Relaxed structures from a DFT study of these cases:
- Si on Ga's site with added H near the interface of Si3N4 on the polar faces of GaN
- Si on Ga's site near the interface of Si3N4 on the polar faces of GaN

They can include metastable forms and reference structures, such as a clean host or a free molecule. Learned potentials proposed many of the starting structures, and made any amorphous part.

A periodic cell (Ga74H22N146Si51, charge +2), relaxed in r2SCAN:
293
Lattice="11.4786 0 0 -0.4415 11.4701 0 -0.2932 -0.2245 23.9293" pbc="T T T"
H 7.196 10.338 0.017
N 10.154 1.229 0.443
N 0.025 6.619 0.555
N 9.176 4.391 0.679
N 1.68 0.431 0.848
N 6.985 1.962 0.815
N 3.832 2.707 0.84
N 0.759 3.552 0.834
N 6.12 4.974 0.756
N 2.163 8.853 0.813
N 10.527 9.624 0.799
N 4.295 11.089 0.787
N 3.056 5.762 0.866
N 8.298 7.349 0.945
N 5.247 8.074 0.882
N 7.401 10.41 1.004
Ga 8.733 2.488 1.238
Ga 1.791 7.024 1.329
Ga 10.13 7.823 1.343
Ga 9.213 10.978 1.285
Ga 3.368 0.899 1.45
Ga 0.393 1.672 1.352
Ga 5.679 3.168 1.399
Ga 10.942 4.851 1.392
Ga 7.833 5.537 1.43
Ga 4.75 6.254 1.399
Ga 0.842 10.178 1.356
Ga 6.512 0.273 1.452
Ga 2.575 4.072 1.456
Ga 6.976 8.623 1.521
Ga 3.906 9.338 1.485
N 0.347 1.723 3.348
N 8.789 2.491 3.276
N 10.958 4.796 3.319
N 1.713 7.09 3.331
N 0.817 10.119 3.349
N 9.199 10.942 3.284
N 6.523 0.188 3.413
N 3.463 0.939 3.413
N 5.641 3.247 3.369
N 2.562 3.993 3.408
N 7.856 5.513 3.358
N 4.815 6.311 3.38
N 10.092 7.829 3.371
N 6.97 8.622 3.439
N 3.892 9.361 3.414
Ga 0 6.535 3.923
Ga 8.258 7.3 3.92
Ga 10.529 9.693 3.893
Ga 1.679 0.443 3.985
Ga 10.081 1.232 3.994
Ga 7.002 1.99 3.953
Ga 3.892 2.724 4.025
Ga 0.802 3.486 3.992
Ga 9.201 4.249 3.969
Ga 6.083 5.009 4.011
Ga 3.031 5.793 3.967
Ga 5.204 8.079 4.047
Ga 2.113 8.859 4.016
Ga 7.445 10.426 3.999
Ga 4.335 11.153 4.056
N 7.003 1.979 5.934
N 9.21 4.261 5.93
N 3.016 5.799 5.943
N -0.038 6.532 5.913
N 8.28 7.314 5.905
N 10.518 9.631 5.915
N 1.671 0.429 5.984
N 10.089 1.192 5.982
N 3.89 2.73 5.983
N 0.803 3.496 5.956
N 6.105 5.021 5.96
Ga 10.076 7.801 5.961
N 5.212 8.093 5.989
N 2.107 8.876 5.985
N 7.464 10.405 5.974
N 4.34 11.153 6.006
Ga 6.556 0.206 6.6
Ga 3.44 0.955 6.624
Ga 0.377 1.724 6.631
Ga 8.755 2.476 6.586
Ga 5.663 3.231 6.591
Ga 2.573 4.016 6.598
Ga 10.97 4.759 6.589
Ga 7.87 5.519 6.558
Ga 4.779 6.292 6.595
Ga 1.723 7.079 6.588
Ga 6.979 8.627 6.57
Ga 3.884 9.371 6.613
Ga 0.787 10.134 6.63
Ga 9.216 10.888 6.624
H 10.242 8.355 7.84
N 8.768 2.485 8.543
N 5.669 3.236 8.544
N 10.984 4.826 8.539
N 7.898 5.587 8.494
N 4.789 6.293 8.542
N 1.712 7.1 8.529
N 6.991 8.635 8.514
N 6.573 0.185 8.566
N 3.433 0.951 8.583
N 0.388 1.743 8.606
N 2.575 4.023 8.559
N 3.857 9.366 8.554
N 0.662 10.126 8.678
N 9.331 10.821 8.658
N 10.152 8.101 8.822
Ga 9.206 4.303 9.14
Ga 5.211 8.087 9.146
Ga 10.102 1.248 9.224
Ga 6.992 1.98 9.201
Ga 3.895 2.751 9.225
Ga 6.126 5.019 9.164
Ga 3.021 5.798 9.205
Ga -0.011 6.592 9.183
Ga 8.282 7.365 9.156
Ga 7.447 10.387 9.22
Ga 4.323 11.141 9.19
Ga 1.699 0.47 9.312
Ga 0.837 3.532 9.257
Ga 2.119 8.855 9.253
Si 10.562 9.776 9.4
N 8.34 7.381 11.047
N 9.199 4.35 11.054
N 6.144 4.988 11.109
N 3.006 5.807 11.144
N -0.055 6.635 11.077
N 5.245 8.052 11.074
N 4.274 11.097 11.118
N 10.061 1.253 11.15
N 6.993 1.966 11.16
N 3.895 2.759 11.172
N 0.826 3.533 11.246
N 2.148 8.833 11.19
N 10.548 9.762 11.187
N 7.425 10.398 11.169
N 1.71 0.432 11.273
Ga 6.466 0.168 11.731
Ga 8.766 2.581 11.714
Ga 10.958 4.865 11.684
Ga 7.866 5.623 11.738
Ga 4.798 6.254 11.716
Ga 10.089 7.891 11.731
Ga 6.988 8.591 11.724
Ga 5.665 3.22 11.791
Ga 1.686 7.046 11.843
Ga 3.941 9.288 11.773
Ga 3.489 0.973 11.883
Ga 0.351 1.724 11.878
Ga 2.608 4.056 11.939
Ga 9.092 11.037 11.902
Ga 0.976 10.12 12.037
H 0.208 1.505 13.406
H 3.697 1.101 13.45
N 6.107 0.007 13.557
N 8.95 2.963 13.556
N 10.793 5.215 13.598
N 8.093 5.793 13.64
N 5.02 6.105 13.603
N 10.006 7.855 13.616
N 6.983 8.291 13.598
N 1.406 7.131 13.746
N 4.061 8.688 13.746
N 2.956 4.283 13.801
N 9.041 -0.016 13.924
N 5.586 3.132 13.87
H -0.014 4.554 14.031
N 1.557 9.816 13.952
H 6.558 3.386 14.088
Si 9.152 4.584 14.101
H 4.267 9.621 14.14
Si 8.406 7.439 14.157
Si 5.498 7.611 14.208
Si -0.216 6.853 14.275
Si 4.561 4.652 14.367
H 0.453 2.661 14.461
Si 2.388 8.336 14.494
H 9.339 10.966 14.491
Si 5.623 1.335 14.606
Si 6.969 11.167 14.624
Si 8.849 1.724 14.719
N 0.553 3.411 15.147
N 7.278 1.368 15.287
Si 2.179 3.909 15.273
Si 0.891 10.602 15.256
N 1.524 0.807 15.502
N 10.668 10.645 15.676
N 3.373 2.739 15.845
N 9.204 4.327 15.761
N 4.665 0.46 15.906
N 10.109 1.838 15.907
N 5.697 7.647 15.912
N 8.476 7.868 15.856
N 6.594 10.17 15.929
N -0.388 6.796 16.015
N 4.714 4.833 16.092
Si 10.621 3.462 16.182
N 2.808 8.043 16.171
Si -0.097 0.803 16.291
Si 3.024 1.178 16.279
H 9.04 5.108 16.383
N 1.956 5.26 16.396
Si 7.043 8.586 16.452
Si 9.806 7.586 16.908
Si 4.378 7.925 16.91
N 1.288 10.021 16.888
Si 5.276 10.862 16.928
Si 4.542 3.339 16.988
H 6.439 2.07 17.085
Si 3.449 5.392 17.209
Si 0.504 5.753 17.158
Si -0.365 10.192 17.301
N 4.249 9.576 17.532
N 11.081 4.21 17.619
Si 2.511 9.169 17.609
N 5.698 2.358 17.727
H 6.809 6.039 17.842
N 2.593 1.348 17.925
N 10.304 8.913 17.947
N -0.14 0.311 18.005
N 9.397 6.429 18.089
N 4.064 6.696 18.106
N 6.856 0.114 18.178
N 3.495 3.998 18.2
N 7.088 8.761 18.16
H 2.056 0.603 18.342
N 0.605 6.747 18.591
H 8.738 2.136 18.669
Si 7.926 5.984 18.799
Si 2.672 2.725 18.937
Si 7.375 10.355 18.89
N 9.647 2.2 19.119
Si 10.065 3.881 19.058
Si 5.913 1.266 19.159
N 8.357 4.419 19.339
N 2.108 8.847 19.339
Si 10.363 0.678 19.419
Si 10.566 6.507 19.376
N 8.982 10.666 19.508
Si 6.503 8.116 19.725
Si 10.112 9.291 19.653
Si 4.277 6.27 19.831
Si 1.607 7.264 19.944
N 4.98 -0.079 19.96
N 1.3 3.021 19.968
N 3.817 2.288 20.117
N 10.93 4.973 20.083
N 5.428 4.894 20.174
N 2.565 5.855 20.276
N 7.498 6.852 20.254
N 9.898 7.764 20.324
N 4.895 7.916 20.279
N 6.644 9.744 20.326
N 6.402 2.463 20.376
Si 7.114 4.029 20.435
N 2.144 0.311 20.508
Si 1.129 4.649 20.614
N -0.027 9.88 20.61
Si 1.717 10.057 20.59
Si 3.777 0.73 20.797
Si 4.895 3.357 20.755
Si 4.782 9.724 20.81
N 10.99 0.93 21.135
Si 1.132 1.589 21.051
H -0.387 10.694 21.124
Si 8.691 7.365 21.474
H 0.163 8.228 21.528
N 0.703 7.363 21.57
N 3.137 9.865 21.687
Si 7.263 10.081 21.924
N 8.364 0.275 22.147
N 7.359 4.295 22.175
N 0.775 4.823 22.329
N 8.206 8.733 22.343
N 4.51 3.63 22.414
N 9.543 6.019 22.372
N 5.532 10.136 22.417
H 7.556 0.826 22.46
N 4.077 0.931 22.477
Si 9.802 1.253 22.483
N 1.673 2.289 22.539
N 10.119 3.026 22.519
H 5.489 6.122 22.566
Si -0.167 6.229 22.64
Si 8.965 4.386 22.826
Si 5.778 4.719 22.929
Si 3.424 2.398 23.042
Si 0.38 3.341 23.036
Si 4.049 10.819 22.958
H 1.938 8.634 23.72
H 10.15 9.364 23.706
H 4.979 7.905 23.791
H 7.97 7.286 23.86

A periodic cell (Ga74H22N146Si51, charge +2), relaxed in r2SCAN:
293
Lattice="11.4786 0 0 -0.4415 11.4701 0 -0.2932 -0.2245 23.9293" pbc="T T T"
H 7.195 10.306 0.026
N 10.15 1.232 0.446
N 0.024 6.626 0.549
N 9.177 4.403 0.691
N 6.981 1.967 0.81
N 3.83 2.713 0.846
N 0.753 3.563 0.842
N 6.121 4.981 0.77
N 2.154 8.855 0.832
N 10.524 9.633 0.781
N 4.292 11.091 0.789
N 1.673 0.433 0.852
N 3.043 5.774 0.881
N 8.288 7.352 0.926
N 5.247 8.078 0.896
N 7.398 10.403 1.012
Ga 8.728 2.499 1.241
Ga 10.12 7.834 1.331
Ga 9.213 10.972 1.296
Ga 6.513 0.275 1.447
Ga 0.389 1.679 1.355
Ga 5.678 3.174 1.406
Ga 10.942 4.873 1.417
Ga 4.741 6.26 1.41
Ga 1.771 7.029 1.363
Ga 0.827 10.181 1.372
Ga 3.362 0.901 1.452
Ga 2.571 4.08 1.465
Ga 7.835 5.556 1.455
Ga 3.901 9.338 1.49
Ga 6.982 8.612 1.55
N 0.338 1.739 3.343
N 8.778 2.503 3.271
N 10.952 4.83 3.345
N 10.085 7.839 3.305
N 9.196 10.937 3.289
N 6.509 0.196 3.406
N 3.452 0.946 3.413
N 5.633 3.258 3.374
N 2.552 3.998 3.415
N 7.857 5.545 3.382
N 4.796 6.315 3.388
N 1.674 7.09 3.36
N 3.886 9.363 3.417
N 0.796 10.121 3.359
N 6.98 8.609 3.463
Ga 6.994 1.997 3.945
Ga 10.506 9.642 3.933
Ga 1.66 0.447 3.973
Ga 10.071 1.236 3.973
Ga 3.881 2.731 4.024
Ga 0.785 3.507 3.991
Ga 9.194 4.264 3.971
Ga 6.082 5.026 4.01
Ga 3.006 5.803 3.971
Ga -0.07 6.599 4.005
Ga 8.329 7.33 3.997
Ga 5.204 8.08 4.048
Ga 2.1 8.861 4.012
Ga 7.431 10.425 3.983
Ga 4.321 11.155 4.049
N 6.985 1.985 5.928
N 9.195 4.269 5.933
N 2.994 5.803 5.949
N 10.495 9.64 5.907
N 1.657 0.444 5.975
N 10.071 1.219 5.957
N 3.875 2.735 5.988
N 0.785 3.506 5.959
N 6.091 5.028 5.96
N -0.09 6.583 5.972
N 8.316 7.339 5.955
N 5.192 8.094 5.993
N 2.095 8.879 5.983
N 7.424 10.411 5.951
N 4.315 11.156 6.005
Ga 7.859 5.541 6.544
Ga 10.072 7.873 6.543
Ga 6.97 8.62 6.547
Ga 9.184 10.907 6.541
Ga 6.532 0.211 6.577
Ga 3.418 0.958 6.615
Ga 0.356 1.732 6.61
Ga 8.738 2.489 6.569
Ga 5.65 3.239 6.578
Ga 2.553 4.022 6.591
Ga 10.956 4.784 6.578
Ga 4.759 6.291 6.585
Ga 1.693 7.083 6.585
Ga 3.864 9.371 6.604
Ga 0.761 10.141 6.576
N 8.747 2.472 8.534
N 5.645 3.226 8.539
N 10.97 4.81 8.541
N 7.871 5.562 8.489
N 4.765 6.278 8.54
N 1.697 7.101 8.542
N 10.091 8.014 8.546
N 6.959 8.62 8.5
N 9.253 10.819 8.548
N 6.531 0.189 8.551
N 3.392 0.937 8.591
N 0.365 1.723 8.603
N 2.551 4.018 8.56
N 3.831 9.36 8.56
N 0.608 10.095 8.644
Ga 9.19 4.292 9.118
Ga 6.11 5.01 9.147
Ga -0.062 6.611 9.126
Ga 8.285 7.35 9.097
Ga 5.195 8.069 9.114
Si 10.436 9.649 9.108
Ga 10.074 1.215 9.18
Ga 6.973 1.976 9.18
Ga 3.871 2.747 9.2
Ga 0.814 3.519 9.242
Ga 2.996 5.796 9.199
Ga 2.083 8.859 9.238
Ga 7.396 10.377 9.163
Ga 4.296 11.137 9.172
Ga 1.649 0.424 9.279
N 10.284 9.686 10.934
N 9.201 4.344 11.041
N -0.047 6.64 11.043
N 8.334 7.359 11.005
N 10.048 1.23 11.121
N 6.141 4.977 11.102
N 2.996 5.81 11.148
N 5.267 8.011 11.051
N 7.351 10.388 11.127
N 4.248 11.092 11.118
N 6.987 1.961 11.151
N 3.893 2.779 11.158
N 0.821 3.511 11.247
N 2.181 8.846 11.209
H -0.301 10.103 11.186
N 1.688 0.401 11.281
Ga 6.437 0.176 11.725
Ga 8.763 2.58 11.692
Ga 10.962 4.865 11.656
Ga 7.865 5.613 11.717
Ga 4.796 6.231 11.712
Ga 10.072 7.842 11.684
Ga 7.001 8.566 11.693
Ga 4.027 9.249 11.748
Ga 5.671 3.223 11.78
Ga 1.68 7.055 11.839
Ga 8.982 11.05 11.835
Ga 3.511 1.032 11.854
Ga 0.319 1.715 11.884
Ga 2.596 4.063 11.941
Ga 1.503 10.258 12.269
H 3.589 1.063 13.427
H 0.193 1.477 13.408
N 8.973 2.961 13.536
N 6.105 0.025 13.56
N 10.819 5.227 13.58
N 8.124 5.802 13.62
N 5.047 6.09 13.601
N 10.032 7.874 13.579
N 7.008 8.291 13.578
N 1.425 7.162 13.749
N 4.11 8.659 13.747
N 2.968 4.286 13.801
N 9.043 -0.025 13.892
N 5.595 3.124 13.875
H 0.013 4.565 14.011
H 6.569 3.385 14.077
Si 9.177 4.587 14.081
Si 8.435 7.45 14.139
H 4.313 9.593 14.139
N 1.722 9.836 14.075
Si 5.542 7.59 14.207
Si -0.199 6.866 14.266
Si 4.574 4.646 14.372
H 9.348 10.947 14.432
H 0.473 2.661 14.455
Si 2.465 8.288 14.535
Si 5.663 1.349 14.633
Si 6.978 11.165 14.615
Si 8.875 1.723 14.702
N 0.57 3.413 15.138
N 7.313 1.367 15.285
Si 2.193 3.913 15.276
Si 0.948 10.607 15.329
N 1.553 0.812 15.518
N 9.224 4.323 15.741
N 10.717 10.629 15.684
N 3.395 2.748 15.846
N 8.505 7.883 15.839
N 4.692 0.473 15.916
N 10.134 1.83 15.887
N 5.733 7.642 15.912
N 6.61 10.173 15.924
N -0.372 6.804 16.006
N 4.727 4.842 16.095
Si 10.638 3.459 16.173
N 2.848 8.015 16.2
Si -0.08 0.797 16.295
Si 3.053 1.191 16.294
H 9.052 5.1 16.367
N 1.968 5.263 16.397
Si 7.071 8.592 16.451
Si 9.822 7.59 16.906
Si 4.425 7.916 16.929
N 1.32 10.012 16.936
Si 5.3 10.865 16.937
Si 4.56 3.352 16.997
H 6.468 2.091 17.102
Si 3.46 5.4 17.215
Si 0.514 5.755 17.158
Si -0.343 10.19 17.325
N 4.278 9.571 17.535
N 11.091 4.209 17.61
Si 2.548 9.153 17.643
N 5.716 2.372 17.735
H 6.827 6.037 17.835
N 2.614 1.356 17.932
N -0.129 0.314 18.007
N 10.313 8.912 17.951
N 9.411 6.429 18.082
N 4.095 6.692 18.119
N 6.869 0.121 18.181
N 3.505 4.003 18.201
N 7.106 8.767 18.158
H 2.093 0.603 18.356
N 0.62 6.751 18.589
H 8.73 2.14 18.71
Si 7.94 5.984 18.797
Si 2.688 2.731 18.947
Si 7.387 10.36 18.895
N 9.662 2.202 19.111
Si 10.075 3.882 19.056
Si 5.92 1.273 19.17
N 8.369 4.42 19.342
Si 10.374 0.683 19.428
Si 10.58 6.508 19.375
N 2.133 8.838 19.358
N 8.994 10.67 19.508
Si 6.517 8.12 19.73
Si 10.12 9.29 19.66
Si 4.295 6.268 19.847
N 4.989 -0.077 19.96
N 1.315 3.021 19.973
Si 1.618 7.258 19.957
N 3.84 2.288 20.116
N 10.946 4.973 20.075
N 5.441 4.892 20.18
N 7.511 6.853 20.248
N 2.579 5.852 20.279
N 9.909 7.762 20.323
N 4.91 7.918 20.286
N 6.653 9.749 20.326
N 6.42 2.466 20.384
Si 7.127 4.037 20.446
N 2.154 0.314 20.511
Si 1.139 4.646 20.622
N -0.015 9.883 20.604
Si 1.731 10.058 20.6
Si 3.788 0.732 20.803
Si 4.912 3.358 20.77
Si 4.793 9.727 20.818
N 10.998 0.932 21.14
Si 1.14 1.591 21.061
H -0.374 10.698 21.119
Si 8.704 7.364 21.477
H 0.174 8.226 21.529
N 0.713 7.361 21.57
N 3.147 9.871 21.691
Si 7.272 10.089 21.928
N 8.37 0.281 22.144
N 7.365 4.304 22.184
N 0.781 4.823 22.33
N 8.217 8.739 22.329
N 4.517 3.633 22.422
N 9.553 6.019 22.367
N 5.54 10.144 22.418
H 7.562 0.828 22.468
N 4.084 0.937 22.48
Si 9.805 1.257 22.497
N 1.677 2.293 22.546
N 10.121 3.03 22.523
H 5.492 6.124 22.572
Si -0.159 6.23 22.651
Si 8.97 4.393 22.841
Si 5.785 4.725 22.946
Si 0.381 3.346 23.046
Si 4.056 10.824 22.966
Si 3.428 2.402 23.052
H 1.921 8.625 23.739
H 10.156 9.39 23.689
H 7.938 7.282 23.844
H 4.99 7.908 23.805

A periodic cell (Ga74H22N146Si51, charge +2), relaxed in HSE06:
293
Lattice="11.4786 0 0 -0.4415 11.4701 0 -0.2932 -0.2245 23.9293" pbc="T T T"
H 7.197 10.308 0.023
N 10.152 1.236 0.442
N 0.022 6.63 0.539
N 9.178 4.408 0.684
N 6.983 1.97 0.827
N 3.831 2.717 0.84
N 0.755 3.567 0.834
N 6.121 4.986 0.762
N 2.153 8.86 0.836
N 10.524 9.638 0.786
N 4.295 11.091 0.778
N 1.674 0.437 0.869
N 3.043 5.778 0.899
N 8.291 7.358 0.924
N 5.249 8.081 0.9
N 7.399 10.405 1.007
Ga 8.731 2.503 1.238
Ga 10.121 7.838 1.332
Ga 9.212 10.976 1.295
Ga 6.514 0.275 1.446
Ga 3.367 0.905 1.447
Ga 0.39 1.686 1.353
Ga 5.678 3.18 1.403
Ga 10.944 4.877 1.408
Ga 7.836 5.561 1.448
Ga 4.743 6.263 1.41
Ga 1.767 7.033 1.362
Ga 0.827 10.184 1.379
Ga 2.571 4.08 1.463
Ga 3.902 9.342 1.489
Ga 6.984 8.616 1.552
N 0.337 1.744 3.342
N 8.781 2.507 3.269
N 10.953 4.834 3.337
N 10.086 7.842 3.306
N 9.196 10.941 3.29
N 6.51 0.197 3.405
N 3.455 0.949 3.41
N 5.633 3.263 3.372
N 2.552 3.999 3.413
N 7.858 5.548 3.376
N 4.798 6.318 3.389
N 1.672 7.094 3.36
N 3.887 9.367 3.416
N 0.796 10.124 3.364
N 6.981 8.612 3.464
Ga 6.995 2 3.937
Ga 10.506 9.646 3.933
Ga 1.662 0.452 3.967
Ga 10.072 1.24 3.972
Ga 3.883 2.734 4.022
Ga 0.785 3.511 3.988
Ga 9.195 4.268 3.967
Ga 6.084 5.03 4.008
Ga 3.006 5.806 3.964
Ga -0.07 6.601 4.003
Ga 8.329 7.332 3.995
Ga 5.205 8.084 4.046
Ga 2.101 8.864 4.012
Ga 7.431 10.428 3.983
Ga 4.322 11.159 4.049
N 6.986 1.987 5.924
N 9.196 4.272 5.93
N 2.995 5.806 5.945
N 10.495 9.643 5.907
N 1.658 0.447 5.973
N 10.072 1.221 5.955
N 3.876 2.737 5.986
N 0.786 3.51 5.956
N 6.093 5.031 5.958
N -0.09 6.586 5.97
N 8.317 7.341 5.954
N 5.193 8.097 5.992
N 2.096 8.881 5.983
N 7.425 10.413 5.951
N 4.316 11.159 6.004
Ga 7.861 5.544 6.541
Ga 10.073 7.876 6.541
Ga 6.971 8.622 6.545
Ga 9.185 10.91 6.539
Ga 6.533 0.214 6.574
Ga 3.419 0.961 6.612
Ga 0.357 1.735 6.605
Ga 8.738 2.492 6.564
Ga 5.651 3.241 6.574
Ga 2.554 4.025 6.586
Ga 10.957 4.787 6.575
Ga 4.759 6.293 6.581
Ga 1.694 7.085 6.582
Ga 3.865 9.374 6.602
Ga 0.761 10.144 6.572
N 6.532 0.191 8.549
N 8.748 2.474 8.531
N 5.646 3.229 8.535
N 10.971 4.814 8.538
N 7.872 5.565 8.487
N 4.766 6.28 8.536
N 1.697 7.103 8.54
N 10.092 8.017 8.545
N 6.96 8.623 8.498
N 9.253 10.821 8.546
N 3.392 0.939 8.589
N 0.366 1.725 8.599
N 2.553 4.021 8.556
N 3.832 9.361 8.558
N 0.607 10.097 8.642
Ga 9.192 4.295 9.114
Ga 6.111 5.012 9.143
Ga -0.061 6.614 9.124
Ga 8.286 7.353 9.095
Ga 5.196 8.07 9.111
Si 10.434 9.651 9.104
Ga 10.076 1.218 9.175
Ga 6.974 1.978 9.176
Ga 3.872 2.75 9.193
Ga 0.815 3.522 9.235
Ga 2.997 5.799 9.196
Ga 2.083 8.861 9.234
Ga 7.396 10.378 9.162
Ga 4.298 11.138 9.168
Ga 1.649 0.426 9.274
N 10.284 9.693 10.929
N 9.203 4.346 11.038
N -0.047 6.643 11.041
N 8.336 7.362 11.003
N 5.27 8.01 11.048
N 10.049 1.233 11.116
N 6.987 1.963 11.147
N 6.144 4.977 11.098
N 2.997 5.814 11.146
N 7.351 10.39 11.127
N 4.251 11.089 11.115
N 3.895 2.782 11.153
N 0.823 3.516 11.239
N 2.182 8.849 11.207
H -0.304 10.122 11.164
N 1.688 0.398 11.276
Ga 6.437 0.178 11.723
Ga 8.763 2.583 11.687
Ga 10.964 4.867 11.65
Ga 7.868 5.615 11.712
Ga 4.799 6.23 11.711
Ga 10.072 7.846 11.68
Ga 7.002 8.565 11.691
Ga 4.028 9.244 11.741
Ga 3.514 1.033 11.84
Ga 5.671 3.225 11.776
Ga 1.68 7.06 11.837
Ga 8.98 11.055 11.828
Ga 0.322 1.719 11.871
Ga 2.598 4.067 11.934
Ga 1.512 10.261 12.269
H 3.593 1.055 13.419
H 0.201 1.484 13.403
N 8.975 2.964 13.53
N 6.111 0.041 13.56
N 10.824 5.227 13.577
N 8.13 5.8 13.614
N 5.051 6.083 13.599
N 10.028 7.87 13.574
N 7.007 8.283 13.576
N 1.419 7.173 13.745
N 4.109 8.653 13.742
N 2.965 4.291 13.798
N 9.042 -0.014 13.892
N 5.591 3.123 13.876
H 0.013 4.568 14.011
H 6.562 3.386 14.078
Si 9.185 4.588 14.073
Si 8.434 7.444 14.137
H 4.315 9.583 14.136
N 1.726 9.841 14.074
Si 5.54 7.584 14.203
Si -0.203 6.867 14.261
Si 4.568 4.643 14.372
H 9.345 10.963 14.432
H 0.483 2.66 14.465
Si 2.464 8.294 14.533
Si 5.665 1.359 14.632
Si 6.978 11.181 14.616
Si 8.879 1.732 14.701
N 0.576 3.417 15.141
N 7.315 1.376 15.284
Si 2.196 3.924 15.278
Si 0.956 10.612 15.329
N 1.559 0.816 15.519
N 9.229 4.322 15.731
N 10.726 10.639 15.679
N 3.397 2.759 15.842
N 8.503 7.883 15.836
N 4.695 0.487 15.912
N 10.143 1.836 15.88
N 5.732 7.646 15.907
N 6.61 10.181 15.919
N -0.378 6.804 16
N 4.717 4.847 16.094
Si 10.642 3.464 16.168
N 2.849 8.02 16.197
Si -0.072 0.803 16.29
Si 3.058 1.202 16.292
H 9.054 5.095 16.359
N 1.963 5.268 16.399
Si 7.069 8.599 16.441
Si 9.822 7.592 16.901
Si 4.427 7.924 16.924
N 1.321 10.017 16.933
Si 5.302 10.874 16.932
Si 4.553 3.358 16.997
H 6.454 2.086 17.099
Si 3.454 5.407 17.214
Si 0.504 5.759 17.154
Si -0.341 10.197 17.319
N 4.277 9.578 17.521
N 11.085 4.22 17.605
Si 2.55 9.154 17.633
N 5.704 2.37 17.729
H 6.829 6.05 17.837
N 2.612 1.37 17.926
N 10.313 8.917 17.941
N -0.127 0.319 18
N 9.416 6.432 18.08
N 4.094 6.7 18.115
N 6.857 0.129 18.178
N 3.507 4.013 18.204
N 7.103 8.777 18.15
H 2.086 0.619 18.346
N 0.618 6.758 18.581
H 8.724 2.155 18.75
Si 7.945 5.993 18.796
Si 2.695 2.736 18.948
Si 7.382 10.37 18.884
Si 10.077 3.895 19.049
N 9.672 2.215 19.104
Si 5.903 1.284 19.166
N 8.373 4.431 19.343
N 2.137 8.841 19.348
Si 10.379 0.69 19.422
Si 10.583 6.518 19.373
N 8.993 10.679 19.493
Si 10.117 9.3 19.645
Si 6.518 8.128 19.721
Si 4.295 6.276 19.839
Si 1.616 7.263 19.944
N 4.991 -0.074 19.956
N 1.327 3.032 19.974
N 3.855 2.282 20.104
N 10.953 4.982 20.069
N 5.441 4.901 20.185
N 7.511 6.86 20.243
N 2.579 5.861 20.271
N 9.905 7.774 20.315
N 4.912 7.928 20.275
N 6.654 9.756 20.318
N 6.422 2.48 20.373
Si 7.124 4.053 20.442
N 2.153 0.321 20.5
Si 1.144 4.659 20.617
N -0.011 9.892 20.582
Si 1.734 10.065 20.582
Si 3.787 0.727 20.801
Si 4.916 3.359 20.766
Si 4.796 9.738 20.807
N 11.003 0.937 21.136
Si 1.144 1.6 21.054
H -0.368 10.706 21.096
N 0.703 7.36 21.547
Si 8.701 7.371 21.469
H 0.159 8.221 21.497
N 3.152 9.889 21.673
Si 7.275 10.092 21.918
N 8.379 0.28 22.142
N 7.365 4.31 22.179
N 0.781 4.828 22.323
N 8.211 8.74 22.323
H 7.569 0.832 22.439
N 4.519 3.632 22.416
N 9.551 6.024 22.357
N 5.542 10.15 22.405
N 4.08 0.94 22.476
Si 9.812 1.26 22.497
N 1.679 2.299 22.541
N 10.123 3.033 22.522
H 5.484 6.123 22.566
Si -0.165 6.231 22.637
Si 8.971 4.397 22.836
Si 5.784 4.725 22.938
Si 3.428 2.405 23.046
Si 0.38 3.351 23.039
Si 4.06 10.829 22.956
H 1.918 8.633 23.745
H 10.16 9.394 23.696
H 7.945 7.294 23.844
H 4.993 7.91 23.811
